Calculated properties

NaFeI<sub>4</sub> in #82 by rev-vdW-DF2 (remark: not the ground state) => maximum spin magnetic moment on a single atom 3.523 μB
AuCrS2 in R-3m, +2% biaxial strain in the (10-10) plane by r2SCAN+rVV10 => maximum spin magnetic moment on a single atom 2.897 μB
NiSiO<sub>3</sub> in #148, uniaxial strain ∥ [0001]: -1.5% by PBEsol+U => maximum spin magnetic moment on a single atom 1.791 μB
CsLiMnTe<sub>2</sub> in #119, +0.8% isotropic strain within the (001) plane by MS-B86bl (remark: not the ground state) => maximum spin magnetic moment on a single atom 4.409 μB, strain-induced change in total energy 0.599 meV atom⁻¹, mean in-plane stress σ<sub>∥</sub> (positive = tensile) 0.335 GPa
NdHI2 in P63/mmc by HSE12s => maximum spin magnetic moment on a single atom 2.863 μB
NiSnO<sub>3</sub> in #148 by optPBE-vdW => maximum spin magnetic moment on a single atom 1.572 μB
Ba<sub>2</sub>CaRuSe<sub>6</sub> in #87 by HSE06 hybrid DFT => maximum spin magnetic moment on a single atom 0.000 μB
VNb in #227, fixed TaNb cell by DFT-LDA (remark: doubtful) => maximum spin magnetic moment on a single atom 0.000 μB